We ran r2SCAN+rVV10+SOC on the (101) surface of Sr$_{2}$Cu$_{6}$As$_{5}$ (I4/mmm) (12.4 Å slab) (remark: doubtful: the cells may differ in a second way, such as a distortion that only some of them made, so their differences needn't come from the stated change) and found that its electronic density of states near the Fermi level (within about 0.2 eV) is 0.328 states/eV per atom.
When the (0001) surface of Co2AlGe2 (P-3m1) (4.7 Å film) is calculated with LDA, the electronic density of states near the Fermi level (within about 0.2 eV) is 0.613 states/eV per atom.
We ran HSE on a (001) slab of CmAs (~12 Å thick, outermost Cm replaced by Sn) and found that its electronic density of states near the Fermi level (within about 0.2 eV) is 0.177 states/eV per atom, its near-E$_{F}$ spin polarization is 27.66 % and its largest single-site spin moment (m$_{max}$) is 6.810 Bohr magnetons.
We ran GGA-PBEsol on the (110) surface of Hf5CuZn4 (P4/mmm) (9.2 Å film) and found that its electronic density of states near the Fermi level (within about 0.2 eV) is 1.034 states/eV per atom.
When a (110) slab of Zr$_{3}$Se (roughly 8 angstroms thick) is calculated with r²SCAN, the electronic density of states near the Fermi level (within about 0.2 eV) is 0.949 states/eV per atom.
When the (100) surface of FeRhCu$_{2}$ (I$\bar{4}$m2) (3.7 Å slab) is calculated with HSEsol, the electronic density of states near the Fermi level (within about 0.2 eV) is 0.293 states/eV per atom and the largest single-site spin moment (m$_{max}$) is 3.597 Bohr magnetons.
We ran r²SCAN on the (11$\bar{2}$0) surface of NiSnBi (R$\bar{3}$m) (8.5 Å slab) (remark: doubtful) and found that its electronic density of states near the Fermi level (within about 0.2 eV) is 0.450 states/eV per atom.
We ran GGA-PBEsol on PtCu$_{4}$ (I4/m) and found that its electronic density of states near the Fermi level (within about 0.2 eV) is 0.336 states/eV per atom, its G$_{VRH}$ is 57.33 GPa, its VRH Young's modulus is 156.3 GPa, its elastic constant C$_{11}$ is 252.8 GPa, its elastic constant C$_{12}$ is 149.2 GPa and its elastic constant C$_{13}$ is 169.7 GPa.
When Ti2NbMo3 (Amm2) is calculated with r²SCAN, the electronic density of states near the Fermi level (within about 0.2 eV) is 0.838 states/eV per atom.
We ran r2SCAN+SOC on the (001) surface of Hf3TiIn (Cmcm) (6.5 Å film) and found that its electronic density of states near the Fermi level (within about 0.2 eV) is 1.093 states/eV per atom.
When the (100) surface of Au$_{3}$Cu (I4/mmm) (7.9 Å slab) is calculated with HSE12s, the electronic density of states near the Fermi level (within about 0.2 eV) is 0.261 states/eV per atom.
We ran GGA-PBEsol on the (101) surface of FeIr$_{5}$In$_{4}$ (P4/mmm) (11.9 Å slab) and found that its electronic density of states near the Fermi level (within about 0.2 eV) is 0.779 states/eV per atom, its near-E$_{F}$ spin polarization is -6.93 % and its largest single-site spin moment (m$_{max}$) is 2.798 Bohr magnetons.
When Ti$_{3}$NiS$_{6}$ (R$\bar{3}$) is calculated with r²SCAN, the electronic density of states near the Fermi level (within about 0.2 eV) is 0.347 states/eV per atom.
We ran HSE on the (110) surface of AgCuAu2Sn2 (Cmme) (10.6 Å film) and found that its electronic density of states near the Fermi level (within about 0.2 eV) is 0.299 states/eV per atom.
When the (100) surface of Ag$_{8}$Al$_{3}$ (C2/m) (8.8 Å slab) is calculated with GGA-PBEsol, the electronic density of states near the Fermi level (within about 0.2 eV) is 0.347 states/eV per atom.
We ran GGA-PBEsol on the (100) surface of Nb2Rh5Pt5 (C2/m) (5.2 Å film) and found that its electronic density of states near the Fermi level (within about 0.2 eV) is 0.986 states/eV per atom.
When the (101) surface of Zr5Ag (P4/mmm) (9.2 Å film) is calculated with GGA-PBEsol, the electronic density of states near the Fermi level (within about 0.2 eV) is 1.161 states/eV per atom.
We ran SG4 on Au$_{3}$In$_{2}$Bi$_{2}$ (C2/m) and found that its electronic density of states near the Fermi level (within about 0.2 eV) is 0.411 states/eV per atom.
We ran GGA-PBEsol on the (001) surface of Mg$_{2}$La$_{2}$Sb$_{2}$N (I4/mmm) (8.0 Å slab) and found that its electronic density of states near the Fermi level (within about 0.2 eV) is 0.360 states/eV per atom.
When the (100) surface of W$_{2}$Mo$_{9}$ (C2/m) (9.6 Å slab) is calculated with LDA, the electronic density of states near the Fermi level (within about 0.2 eV) is 0.854 states/eV per atom.
We ran TM on Ag$_{2}$In$_{3}$ (C2/m) and found that its electronic density of states near the Fermi level (within about 0.2 eV) is 0.364 states/eV per atom.
We ran HSE on a (100) slab of CaAu$_{2}$GaAl (roughly 8 angstroms thick) and found that its electronic density of states near the Fermi level (within about 0.2 eV) is 0.456 states/eV per atom.
When TiNbMoCo (Imm2) is calculated with OFR2, the electronic density of states near the Fermi level (within about 0.2 eV) is 1.113 states/eV per atom and the Fermi velocity averaged over the Fermi surface is 2.889 10⁵ m/s.
When the (110) surface of TaCo$_{8}$ (I4/mmm) (10.6 Å slab) is calculated with r²SCAN, the electronic density of states near the Fermi level (within about 0.2 eV) is 0.675 states/eV per atom, the near-E$_{F}$ spin polarization is -39.15 % and the largest single-site spin moment (m$_{max}$) is 1.831 Bohr magnetons.